1. Pt2SnBi, (001) film, about 15 Å thick ({10-10} on the underlying hexagonal axes), with P for the outermost Bi: PBEsol mean distance to the nearest neighbour 2.680 Å, height between the outermost atoms 12.09 Å, distance from a replaced site to the nearest atom of the rest of the film 2.571 Å
2. Ta5Nb2Ni6 in R-3m, (10-11) surface, 12.5 Å film: PBEsol work function 4.35 eV
3. tetragonal YTi₂Ga₂ in #139, (1 0 0) slab, film thickness 6.0 Å: r2SCAN density of states within about 0.2 eV of the Fermi level 0.838 states/eV per atom, spin polarisation near the Fermi level 22.22 %, largest spin moment on one atom 1.461 μB
4. Nb₃VTe₈, tellurium-site antimony (next to 2 Nb and 1 V) in a sheet, 12.5% Sb substitution: PBEsol (remark: not the ground state) density of states within about 0.4 eV of the Fermi level 0.719 states/eV per atom, spin polarisation near the Fermi level 4.14 %, net spin moment of the cell 1.01 μB, largest spin moment on one atom 0.807 μB
5. tetragonal Nb₂WSi₂ in #127, (1 0 1) slab, film thickness 9.3 Å: HSE06 (remark: doubtful: it includes the strain energy of another functional's geometry) surface energy 2.63 J/m2
6. monoclinic Ca₃Tl₄Al₂ in #12: r2SCAN reflectance at 589 nm 61.23 %, refractive index at 589 nm 3.265, extinction coefficient at 589 nm 3.937, refractive index at 193 nm 0.519, extinction coefficient at 193 nm 1.857
7. Ru₂Rh₂NiAl₅, film with its surfaces parallel to the (110) planes, approximately 8 Å thick: HSE06 calculated band gap 0.00 eV
8. trigonal Ti₂TaRu₆Al₃ in #164: LDA density of states within about 0.4 eV of the Fermi level 0.687 states/eV per atom
9. Rb2PoCl6 in I4/m, (101) surface, 11.9 Å film: HSEsol calculated band gap 4.32 eV
10. trigonal Mo₂Zn₉Al₃ in #164, neutral vacancy on the zinc sublattice (next to 2 Mo and 8 Zn), 42 atoms per supercell, pure elements as reference: PBEsol formation energy 1.19 eV
11. YMn2PN in Cmcm, (100) surface, 3.6 Å film: r2SCAN work function 3.80 eV
12. tetragonal MoAlSb in #107, (1 0 0) slab, film thickness 8.6 Å: HSEsol (remark: doubtful: it includes the strain energy of another functional's geometry) surface energy 2.36 J/m2